DFT results

formula; space group; case; theory; remark; result
MgSn3O4; -; 2D form, +0.75% biaxial strain in its plane; HSE; doubtful; ionization energy 5.3 eV
Sn3SSe2; I4/mmm; -; GGA-PBEsol; -; volume 25 Å³/atom
BiAuH4; Cmmm; at 3 GPa; LDA; -; density of states within about 0.2 eV of the Fermi level 0.241 states/eV per atom
GeSi3O8; Pmmm; -1% uniaxial strain along [001]; GGA-PBE; -; "hole mass (harmonic mean over directions) 1.293 m_e; energy relative to the unstrained cell 1.241 meV/atom; uniaxial stress, positive in tension -4.698 GPa"
alpha-CoNaO2; -; -; LAK; -; calculated band gap 2.1 eV
CuAu-ordered Ga0.5Al0.5As; -; -; PET-OMat-S (machine-learned potential); -; energy relative to the C222 order -0.216 meV/atom
MoSnS4; P-6m2; +2% biaxial strain in the (0001) plane, other dimensions held; PBE+D3(BJ); -; calculated band gap 0.0 eV
SnNiS2; P-3m1; -; GGA-PBEsol; -; formation energy -0.3 eV/atom